Calculated properties

- a shorted capacitor of polar (Pca21) Hf0.5Zr0.5O2 (001) between O-ended IrO2(100) electrodes, 8 cation planes thick, ordered alloy, rutile IrO2 strained to fit the film, abrupt single-domain model, polarization counted from cubic fluorite, with 1 O removed for each outermost cation at its top interface, polarized away from the top interface: HSE06 band edges on the r2SCAN+rVV10 line-up (remark: this method missed its lab check; an electrode reconstructed) n-type Schottky barrier with polarisation pointing away from the interface 2.81 eV, electron barrier Φe at the interface with positive bound polarization charge 1.92 eV, hole Schottky barrier height with polarization pointing away from the interface 2.93 eV, hole injection barrier at the electrode to which the polarization points 3.81 eV
- ordered Ga₀.₇₅Al₀.₂₅P (space group P4̄3m), Ru-on-Ga substitution, ordered compound, μi set to the pure elements: rev-vdW-DF2 with HSE06 band edges (remark: not checked against measurements) energy of defect formation with the Fermi level at the gap centre 2.10 eV, q minimizing the formation energy E_f(q) at EF = Eg/2 above the VBM 0.00 e
- hydroxylated monoclinic HfO2(-111), with 2.3 terminal OH and 2.3 bridging OH per nm², band of the rock of CH3 bonded to C (mixed with the twist of CH2 bonded to Al and C; the higher in wavenumber of 2 such; one mode per cell) at the reacting site after the step O-H* + AlEt3 → O-AlEt2* + C2H6, 1.3 nm² cell: rev-vdW-DF2 (remark: not checked against measurements; the product may have lower forms) infrared band strength per cell for out-of-plane polarisation 0.6 km/mol
- N at interstitial positions of the Σ5 (210)[001] symmetric tilt grain boundary in fcc Cu, 30-site bicrystal (narrowest width 3.6 Å, GBs 12 Å apart) with one N per 0.14 nm² of GB, stretched normal to the GB plane at 0 K with the lateral cell vectors frozen: r²SCAN (remark: not checked against measurements; the boundary with N gave way in part first, so it may depend much on the loading steps) segregation-induced change in ideal GB tensile strength relative to the clean GB -12.6 %
- Si₂Ta (space group P6₂22), Zr diffusion via vacancies, Ta-site species + V_Ta pair, chemical-potential range cut off by elemental precipitation or spontaneous vacancies, stability against other compounds not imposed: r²SCAN (remark: this method missed its lab check; an upper bound; diffusion in real samples may be far faster) Ea for diffusion, equilibrium cv, Ta-rich 9.06 eV, Ea for diffusion, equilibrium cv, Si-rich 7.68 eV
- 4H-SiC (space group P63mc), S on C's site next to interstitial O, 4H polytype, charge +1, spin 1/2, on the quasi-cubic site of C, about C1 symmetry, nucleus: Si with 4 C at 1.81 to 1.89 Å, 1.81 Å from the atom with the most spin: HSE06 (remark: this charge is never the stable one) Voronoi spin population of the atom 0.017 electrons, spin-up minus spin-down s occupation in the atom's PAW sphere -0.003 electrons, spin-up minus spin-down p occupation in the atom's PAW sphere -0.007 electrons, Nd↑ − Nd↓ in the atom's PAW sphere 0.014 electrons
- beta-Si3N4 (space group P63/m), Si on N's site next to Si on N's site, charge -1, spin 1/2, on the N site with 3 Si at a mean 1.73 Å and the N site with 3 Si at a mean 1.73 Å, about C1 symmetry, nucleus: Si with 4 Si at 2.17 to 2.25 Å, part of the defect, 3.31 Å from the atom with the most spin: r2SCAN on HSE06 geometries (remark: this charge is never the stable one; the isotropic part lacks core polarization) ²⁹Si isotropic hyperfine coupling constant 4.05 MHz, b(²⁹Si) (A∥ = a + 2b) -0.34 MHz
- thermal-mode ALD Ru on Ru(101̄5) (precursor: Ru(Me-amd)2(CO)₂, co-reactant: SiH₄), doses: 10 Pa for 2 s then 100 Pa for 10 s, with 5 s purges, Me-amd: N,N'-dimethylacetamidinate: a mean-field microkinetic model on optB88-vdW//rev-vdW-DF2 (worse than guessing on published processes) (remark: this model missed its lab check; every site acts as a step edge in the model; the precursor already loosens a ligand as it lands; the model has no sink for the precursor's carbon, so any that stays limits growth; saturation is unsure, as dense layers rebuild the surface; no growth of Ru, with solid Ru2Si3 favoured; that may be false, as this functional puts deposition too far uphill; not yet steady) net Ru growth per cycle at 300 °C 0.037 atoms/nm²